Formula & Case & Functional & Remark & Result \\
\hline
process NbOCl$_{3}$(g) + e⁻ → NbCl$_{3}$(g) + O⁺(g) + 2e⁻ & - & r2SCAN-D4//ωB97X-D3(BJ) & not checked against measurements & thermodynamic threshold (T = 0 K) 21.36 eV \\
Si DB backed by three Si atoms near the Si(001)/Al$_{2}$O$_{3}$ interface & 0.9 Å into the Si from interface 1, the upper (001) face of Si against Al2O3, total charge 0, reaction: Si-H + H′2 → Si-H′ + HH′ & r2SCAN+rVV10 & one path at one site in one model; the same calculation in HSE06 missed its lab check & reactant-state energy measured from the neutral passivated site and a gas-phase H$_{2}$ molecule at infinite separation 0.20 eV; final-state energy relative to the isolated neutral passivated site and gas-phase H$_{2}$ 0.20 eV \\